First-principles data

Calculations on a (010) slab of NbPtSi in Pnma (7.6 Å thick) with DFT-r2SCAN yield a work function of 4.6 eV.
With rVV10, we obtain for a neutral S-site vacancy (VS) (site 2 of 3) in ordered In0.125Ga0.875Se0.625S0.375 in P3m1 (48-atom supercell, referenced to the pure elements) a formation energy of 2.1 eV.
With r2SCAN+rVV10+SOC, we obtain for a Li-on-Rh substitution (LiRh) in CsCl-type rhodium aluminide (sublattice concentration 1/32) (remark: doubtful) an energy of substitution of 1.8 eV.
With DFT-r2SCAN, we obtain for Sc5Bi4Te in I4/mmm an average volume per atom of 27 Å3/atom.
Calculations on ordered Cs0.75Rb0.25BaAs0.5Sb0.5 in I4mm with DFT-r2SCAN yield a ΔEf of -1.0 eV atom⁻¹.
With BEEF-vdW, we obtain for Zr2BTe in P63/mmc (remark: doubtful: it includes the strain energy of another functional's geometry) a ΔEf of -0.8 eV atom⁻¹.
With DFT-r2SCAN, we obtain for Au substituting for Cu in PdCuF6 in R-3 (1 in 4) (remark: doubtful) a DOS within ~0.4 eV of EF of 0.256 states/eV per atom, a spin polarization around the Fermi energy of -99.26 % and a total spin magnetic moment of the cell of 4 μB.
Calculations on Ta5MoC5 in P1 with DFT-r2SCAN yield a mean Ta–neighbor distance (5 nearest neighbors) of 2.196 Å.
With DFT-r2SCAN, we obtain for ordered Ba4AuPTe0.5Se0.5S in Pm a hole effective mass (harmonic mean over directions) of 0.633 m₀ and an energy relative to the composition-weighted average of Ba4AuPSeS and Ba4AuPTeS in their Pm forms of -11.16 meV per atom.
Calculations on ordered RhAl0.125Ga0.875 in R3 with DFT-HSE06 (remark: doubtful: it includes the strain energy of another functional's geometry) yield an energy relative to the composition-weighted average of RhAl and RhGa in their P213 forms of -0.376 meV per atom.
With MACE-MPA-0+D3(BJ) (machine-learned potential), we obtain for Ca2In4O7N in P1 (long dopant–dopant distance) a pairwise interaction energy ΔE_int (positive = repulsive) of 0.253 eV.
With OFR2, we obtain for a (111) slab of ordered Mg2Si0.25Sn0.75 in Pm-3m (11.5 Å thick) a CBM depth below vacuum of 3.0 eV.
Calculations on Ni2InSn2 in Pmmn with TM (remark: doubtful) yield a DOS within ~0.2 eV of EF of 0.341 states/eV per atom.
Calculations on a (11-20) slab of TaMo2CN2 in P-6m2 (8.7 Å thick) with HISS (remark: doubtful: it includes the strain energy of another functional's geometry) yield a surface energy σ of 3.3 J/m2.
With vdW-DF-cx, we obtain for an In-on-Al substitution (InAl) (next to 2 P and 2 Sb) in Ga4Al2P3Sb3 in Cm (sublattice concentration 1/6) (remark: doubtful: it includes the strain energy of another functional's geometry) an energy of substitution of 0.4 eV.
With PET-MAD-S 1.6 (machine-learned potential), we obtain for ordered Ga0.2In0.8As0.3P0.1Sb0.6 in Pm a GH of 23.14 GPa, an E_VRH of 59.92 GPa, a max. Γ phonon freq. (computed cell) of 299.6 cm⁻¹, an energy relative to the composition-weighted average of GaIn4As2Sb3 and GaIn4P2Sb3 in their R3m forms of 0.141 meV per atom, a Voigt-Reuss-Hill Poisson ratio ν_VRH of 0.295 and a theoretical Vickers hardness (Hv, empirical model) of 3.494 GPa.
Calculations on a 2D sheet of Hf3SnSe6Te2 in Cm (1-layer slab) with BEEF-vdW (remark: doubtful) yield a work function of 5.6 eV.
Calculations on Bi3AsS3 in P21/m with r2SCAN+D3(BJ) yield a ΔEf of -0.3 eV atom⁻¹.
With r2SCAN+rVV10, we obtain for LiSr3TaO6 in R-3c a calculated widest DOS gap near the Fermi level EF of 4.308 eV and a calculated HOMO-LUMO gap of 4.308 eV.
With DFT-r2SCAN, we obtain for a (11-20) slab of PtNiO2 in R-3m (4.3 Å thick) (remark: not the ground state; doubtful: the cell isn't fully relaxed) a magnetic moment per atom of 0.3 μ_B/atom.
With optB88-vdW, we obtain for MoIr3 in P63/mmc a DOS within ~0.4 eV of EF of 0.658 states/eV per atom.
Calculations on an Ag-on-Rh substitution (AgRh) in YbRh2 in Fd-3m (sublattice concentration 1/16) with SCAN+rVV10 (remark: 4f moments left out) yield a DOS within ~0.4 eV of EF of 0.844 states/eV per atom, a total spin magnetic moment of the cell of 0.009 μB and a maximum local spin moment of 0.001 μB.
Calculations on a Hf-on-Nb substitution (HfNb) in Nb2Ge in I4/mcm (sublattice concentration 1/16) with DFT-PBEsol yield an energy of substitution of -0.5 eV.
Calculations on the (11-20) surface of RbCrSe2 in P-3m1 (7.6 Å film) with DFT-r2SCAN yield a valence band maximum below the vacuum level of 3.4 eV.